DFT results

According to DFT (r2SCAN), Zr segregated at the Σ9 (114)[1-10] symmetric tilt grain boundary in bcc Mo (solute swapped for a Mo atom 2.1 Å from the plane of the boundary, one per 0.84 nm² of boundary area) (remark: this method missed its lab check) has a ΔE_seg (bulk Mo substitutional reference, negative = exothermic segregation) of -0.21 eV.